First-principles data

Calculations on a Ga atom (bonded to 5 O; 3.40 Å from the defect) at an O vacancy holding one H (charge +1; as H on metal; the missing O was bonded to 2 Ga and 1 Zn; nearest metals Ga at 1.9 Å, Ga at 2.0 Å, Ga at 3.2 Å, Ga at 3.3 Å and Zn at 3.5 Å) in amorphous Ga-Zn oxide (Ga:Zn = 5:1) with HSE06 on r2SCAN geometries (remark: such values missed their lab check; a learned potential made the glass) yield a gallium-71 quadrupolar coupling C_Q of 13.0 MHz. With r²SCAN, we obtain for an H atom (of a hydroxyl; nearest O at 0.995 and 1.77 Å; its O has Zn at 1.94 Å (which has 4 O), Zn at 2.12 Å (4 O), In at 2.32 Å (5 O)) at interstitial H (charge -1; as a hydroxyl; nearest metals Zn at 2.3 Å, Zn at 2.4 Å, Ga at 3.0 Å, In at 3.0 Å and Zn at 3.0 Å) in low-density amorphous structure of InGaZnO4 at 5.53 grams per cubic centimetre (remark: such values missed their lab check, which had only other elements; a learned potential made the glass; metals trap two of the electrons, and in HSE06 such forms are almost never as stable as charge +1; includes a lasting rearrangement of the glass) a ²H QCC (C_Q) of 0.212 MHz and a quadrupolar asymmetry parameter ηQ of 0.07. Calculations on a La_Hf center in monoclinic HfO2 (P2_1/c, monoclinic) (charge +1, spin 1, about C1 symmetry, nucleus: Hf with 7 O at 2.00 to 2.31 Å, 2.11 Å from the atom with the most spin) with DD-PBE0 on HSE06 geometries (remark: a lower, rearranged state exists; the isotropic part lacks core polarization) yield an isotropic hyperfine coupling constant of ¹⁷⁷Hf of -11.4 MHz and a dipolar ¹⁷⁷Hf hyperfine coupling constant T (A∥ = a_iso + 2T) of -0.57 MHz. Calculations on an As_O center in tetragonal ZrO2 (P4_2/nmc, tetragonal) (μi = μi(pure element) for every species) with HSE06 (remark: not checked against measurements) yield a defect formation energy ΔHD,q (q = +5, EF = EV) of -7.96 eV, a defect formation energy ΔHD,q (q = +1, EF = EV) of 5.40 eV and a defect formation energy ΔHD,q (q = -1, EF = EV) of 12.84 eV. Calculations on tricarbonyl(trimethylenemethane)ruthenium adsorbed on a full inhibitor layer of (tert-butyl)(dimethylamino)dimethylsilane (bound by SiMe2(tBu)(NMe2) + H* → SiC6H15* + C2H7N; 2.1 per nm²) on amorphous SiO2 with 4.1 OH per 100 Å² of surface (surface cell area 1.45 nm²) with r2SCAN+rVV10 (remark: not checked against measurements; one patch of a glass that a learned potential made; the slab has a lower form) yield an adsorption energy of the intact molecule, negative when bound of -0.65 eV. With ωB97M-V//ωB97X-D3(BJ), we obtain for gaseous Si(GeH3)F3 (name: trifluoro(germyl)silane) a Ge 4p AO contribution to the ionized MO (vertical ionization) of 40 %, a F 2p AO contribution to the ionized MO (vertical ionization) of 21 %, a H 1s AO contribution to the ionized MO (vertical ionization) of 12 %, a Si 3s AO contribution to the ionized MO (vertical ionization) of 10 %, a Si 3p AO contribution to the ionized MO (vertical ionization) of 10 % and a fraction of the vertically ionized orbital outside the occupied free-atom shells of 7 %. Calculations on the bond scission of adsorbed C2H4 that gives CH2CH* and H* on cobalt (0001) with r2SCAN+rVV10//rev-vdW-DF2 (remark: the same calculation in rev-vdW-DF2 missed its lab check) yield an ETS − EIS, with the adsorbed reactant as initial state of 0.65 eV and a transition-state energy referenced to the vapor-phase reactant of -0.68 eV. Calculations on one impact of a neutral 25 eV Ar atom on Si(100)-(2×1):F with one F per dimer Si atom (incident along the normal, aimed at a point 0.1 Å from the highest Si atom, on a line that passes 0.59 Å from F 1.5 Å above the top and 0.10 Å from Si at the top, slab at 0 K, depths below the host's highest atom, negative above it) with r2SCAN molecular dynamics (remark: one trajectory, not a mean) yield a kinetic energy of the impinging particle at a simulation time of 1.2 fs of 25.01 eV, a kinetic energy of the impinging particle at a simulation time of 7.1 fs of 24.88 eV, a kinetic energy of the impinging particle at a simulation time of 13.1 fs of 23.14 eV, a kinetic energy of the impinging particle at a simulation time of 19.7 fs of 13.80 eV, a kinetic energy of the impinging particle at a simulation time of 21.3 fs of 11.20 eV and a kinetic energy of the impinging particle at a simulation time of 30.3 fs of 6.31 eV. With r²SCAN, we obtain for a Ga atom (bonded to 5 O; 3.46 Å from the defect) at interstitial H (charge +1; as a hydroxyl; nearest metals Ga at 2.3 Å, Ga at 2.6 Å, Ga at 2.6 Å, Ga at 2.7 Å and Ga at 2.9 Å) in amorphous In-Ga oxide (In:Ga = 1:5) (remark: not checked against measurements; a learned potential made the glass; without the cell's charged background, about 0.2 eV higher per unit of positive charge; with the core hole its sign may differ) a Ga 1s binding energy shift in the initial-state approximation, relative to the Ga mean in the pristine film of 0.04 eV and a Ga 1s binding energy shift in the initial-state approximation, relative to the same atom without the defect of -0.01 eV. Calculations on polar orthorhombic (Pca21) Hf0.5Zr0.5O2 with Ce on 6.25% of the cation sites ((001) film at -3% biaxial strain, one quasi-random Hf15Zr15Ce2O64 cell, single domain, axis 1 the long one and 3 along the polarization as counted from fluorite) with r²SCAN (remark: not checked against measurements; functionals disagree widely) yield an effective piezoelectric coefficient d33,f of a clamped film along the film normal of -1.03 pm/V. Calculations on Cr on Si's site in 4H-SiC (P63mc) (4H polytype, charge 0, spin 1, on the quasi-cubic site of Si, about C3v symmetry, nucleus: Si with 4 C at 1.88 to 1.89 Å, 5.07 Å from the atom with the most spin) with HSE06 (remark: the isotropic part lacks core polarization) yield a ²⁹Si HFC Axx (principal value of smallest magnitude) of 0.87 MHz, an intermediate-magnitude principal value of the ²⁹Si hyperfine tensor of 1.12 MHz and a ²⁹Si HF tensor principal value Aii (largest in magnitude) of 1.12 MHz. With scalar-relativistic r2SCAN, we obtain for a pair of neutral B and Sc atoms in vacuum (for the lowest-energy unrestricted determinant found) a ⟨S²⟩(R = 0.1 Å) of 2.00, a ⟨S²⟩(R = 0.125 Å) of 2.00, a ⟨S²⟩(R = 0.15 Å) of 2.00, a ⟨S²⟩(R = 0.2 Å) of 2.00, a ⟨S²⟩(R = 0.25 Å) of 0.00 and a ⟨S²⟩(R = 0.3 Å) of 0.00.